Computed values

compound  method  valence band offset (Y₃TaO₇ relative to SnSb₂Te₄) [eV]  conduction band offset (Y₃TaO₇ relative to SnSb₂Te₄) [eV]
SnSb₂Te₄(0001) covered by Y₃TaO₇(110)  r²SCAN+rVV10 with HSE06 band edges  -2.84  2.00